DFT results

formula  case  theory  remark  E<sub>des</sub> of the etch product [eV]
AlF<sub>3</sub> in amorphous form  reaction Al(NMe2)3* → Al vacancy + Al(NMe2)3(g) at a top Al atom (originally bonded to 5 F), cell area 1.39 nm²  ωB97M-V//r²SCAN+rVV10  not checked against measurements; one site of one small amorphous model  4.31
CoCl<sub>2</sub> (10-14) surface  reaction Co(OCH3)* + Cl* → Co vacancy + CoCl(OCH3)(g) at a top Co atom (originally bonded to 5 Cl), cell area 1.49 nm²  ωB97M-V//r²SCAN+rVV10  not checked against measurements; its electronic state is in doubt  3.48
amorphous HfO2 with 6.7 F per nm²  reaction Hf(NH3)2* + 4 F* → Hf vacancy + HfF4(NH3)2(g) at a top Hf atom (originally bonded to 5 F and 1 O), 1.19 nm² cell  rev-vdW-DF2//r²SCAN+rVV10  not checked against measurements; a state may be metastable; one patch of a glass that a learned potential made; the surface is metastable, as it has a lower form  3.61
fluorinated beta-Ga<sub>2</sub>O<sub>3</sub>(010), 11.6 F/nm²  reaction Ga(NH3)2* + 3 F* → Ga vacancy + GaF3(NH3)2(g) at a top Ga atom (originally bonded to 3 F and 2 O), cell area 1.37 nm²  HSE06-D3(BJ)//r²SCAN+rVV10  not checked against measurements; a state may be metastable; the surface is metastable, as it has a lower form  4.27
fluorinated alpha-Al<sub>2</sub>O<sub>3</sub>(0001), 15.3 F/nm²  reaction Al(OCH3)3* → Al vacancy + Al(OCH3)3(g) at a top Al atom (originally bonded to 3 O and 3 F), cell area 1.37 nm²  r²SCAN+rVV10  not checked against measurements; a state may be metastable  5.46
NiCl<sub>2</sub> (10-14) surface  reaction Ni(Me2amd)2* → Ni vacancy + Ni(Me2amd)2(g) (Me2amd = N,N'-dimethylacetamidinate) at a top Ni atom (originally bonded to 5 Cl), cell area 1.44 nm²  r²SCAN+rVV10  not checked against measurements  3.41
surface-fluorinated monoclinic ZrO<sub>2</sub>(-111) (F coverage: 18.0 atoms/nm²)  reaction Zr(OCH3)3* + F* → Zr vacancy + ZrF(OCH3)3(g) at a top Zr atom (originally bonded to already come out onto the surface, 6.4 Å from its site, and has 6 F), 1.33 nm² cell of a rebuilt version of the surface  rev-vdW-DF2//r²SCAN+rVV10  not checked against measurements; includes a rearrangement of the surface; the surface has many rebuilt forms, and lower ones may exist; the surface is metastable, as it has a lower form  2.62
SnF<sub>4</sub> (001) surface  reaction Sn(hfac)4* → Sn vacancy + Sn(hfac)4(g) at a top Sn atom (originally bonded to 6 F), cell area 1.65 nm²  r²SCAN+rVV10  not checked against measurements; a state may be metastable  1.68
HfOF<sub>2</sub> in amorphous form  reaction HfBr* + 3 F* → Hf vacancy + HfF3Br(g) at a top Hf atom (originally bonded to 6 F), cell area 1.39 nm²  ωB97M-V//r²SCAN+rVV10  not checked against measurements; one site of one small amorphous model  2.97
amorphous AlOF  reaction Al(NH3)2* + 3 F* → Al vacancy + AlF3(NH3)2(g) at a top Al atom (originally bonded to 4 F and 2 O), in a rebuilt form of the surface, 1.39 nm² cell  ωB97M-V//r²SCAN+rVV10  not checked against measurements; a state may be metastable; one site of one small amorphous model  4.13
CuI (110) surface  reaction Cu(NMe2)* → Cu vacancy + Cu(NMe2)(g) at a top Cu atom (originally bonded to 3 I), cell area 1.52 nm²  ωB97M-V//r²SCAN+rVV10  not checked against measurements; includes a rearrangement of the surface; the vacancy's form may be peculiar to r2SCAN+rVV10  4.07
fluorinated (10-10) facet of wurtzite-phase ZnO carrying 11.9 F per square nanometre  reaction Zn(CF3COO)* + F* → Zn vacancy + ZnF(CF3COO)(g) at a top Zn atom (originally bonded to 4 F and 1 O), cell area 1.34 nm²  RPBE//r²SCAN+rVV10  not checked against measurements; the surface is metastable, as it has a lower form  0.81
LaF3(0001)  reaction La(py)2* + 3 F* → La vacancy + LaF3(py)2(g) (py = pyridine) at a top La atom (originally bonded to 9 F), 1.33 nm² cell  RPBE//r²SCAN+rVV10  not checked against measurements; a state may be metastable  0.85
MgF<sub>2</sub> (110) surface  reaction Mg* + 2 F* → Mg vacancy + MgF2(g) at a top Mg atom (originally bonded to 5 F), cell area 1.58 nm²  RPBE//r²SCAN+rVV10  not checked against measurements  4.37
δ-ZnCl<sub>2</sub> (100) slab  reaction Zn(PMe3)2* + 2 Cl* → Zn vacancy + ZnCl2(PMe3)2(g) at a top Zn atom (originally bonded to 4 Cl), cell area 1.82 nm²  rev-vdW-DF2//r²SCAN+rVV10  not checked against measurements; a state may be metastable  1.98
LiF (100) surface  reaction LiBr* → Li vacancy + LiBr(g) at a top Li atom (originally bonded to 5 F), cell area 1.18 nm²  RPBE//r²SCAN+rVV10  not checked against measurements  2.34